DFT results

According to rev-vdW-DF2, the band of the Si-O stretch of OH bonded to Hf and Si (one mode per cell) at the reacting site before the step O-H* + O-Hf(OMe)3* → (O)2Hf(OMe)2* + MeOH (earlier: Hf(OMe)4 monomer binds at O-H and loses OMe as MeOH) on amorphous SiO$_{2}$ surface carrying 4.1 × 10¹⁴ OH/cm² (1.5 nm² cell) (remark: not checked against measurements; one small patch, and a learned potential made the glass) has an I$_{IR}$ per cell (E ⊥ surface) of 46 km/mol.